Computed values

We ran rVV10 on a (001)-oriented film of vanadium disilicide (about 10 Å thick, with Nb for the outermost V) and found that its density of states within about 0.2 eV of the Fermi level is 0.642 states/eV per atom. When Ca₃GaAl₂Sb in Imm2 is calculated with DFT-PBE, the density of states within about 0.2 eV of the Fermi level is 0.370 states/eV per atom, the shear modulus (Hill average) is 26.94 GPa, the Young's modulus (Hill average) is 66.28 GPa, the Poisson's ratio (Hill average) is 0.230, the longitudinal speed of sound in a polycrystal is 4.892 km/s and the transverse speed of sound in a polycrystal is 2.896 km/s. When a C49 titanium disilicide(001) slab in Cmcm (5.3 Å film) is calculated with DFT-PBEsol, the work function is 4.52 eV. In the lab, TiSi2 (Fddd) shows a work function of 3.95 eV. We ran DFT-r2SCAN on the (100) surface of BaCdAsF in P4/nmm (8.8 Å film) and found that its calculated smallest direct gap is 1.252 eV. We ran DFT-r2SCAN on Ba₂SrTi₃O₉ in Pm and found that its lattice constant a is 5.664 Å, its lattice constant b is 3.955 Å and its lattice constant c is 8.923 Å. We ran revTPSS on Hf substituting for Y (site 1 of 2) in Y2Ni2SiTe in R3m (1 in 8) and found that its calculated widest gap near the Fermi level is 0.313 eV and its calculated gap between filled and empty levels is 0.000 eV. When MgCdZn₂O₄ in P1 is calculated with PBE+D3, the volume is 13.3 Å³ per atom. When the (10-10) surface of BaCl2 in P-62m (13.9 Å film) is calculated with DFT-PBEsol, the calculated smallest direct gap is 4.620 eV.